First-principles data

| crystal | space group | theory | average DOS within approximately ±0.4 eV of the Fermi level [states/eV per atom] |
|---|---|---|---|
| CaCu2Ga3 | P6/mmm, #191 | GGA-PBEsol | 0.258 |